DFT results

formula	case	theory	remark	result
oxygen vacancy with incorporated hydrogen near the interface between amorphous Al$_2$O$_3$ and the amorphous InGa$_3$Zn$_2$O$_8$ beneath it	4.9 Å into the amorphous InGa3Zn2O8 from interface 1	HSE06	one site in one model; one charge is only metastable; the glass itself may hold the carrier; the passivant doesn't stay bonded at the defect; includes a wider rearrangement of the stack; its depth differs with its charge; this method missed its lab check	Fermi level above the amorphous InGa$_3$Zn$_2$O$_8$ VBM at which charge states +3 and +2 have equal formation energy 3.20 eV
O-vacancy defect near the interface of an amorphous HfO$_2$ film on amorphous InGa$_3$Zn$_2$O$_8$	5.5 Å into the amorphous HfO2 from interface 2, at a site bonded to 4 Hf	TASK	one site in one model; one charge is only metastable; the same calculation in HSE06 missed its lab check	Fermi level above the amorphous InGa$_3$Zn$_2$O$_8$ VBM at which charge states +1 and 0 have equal formation energy 3.13 eV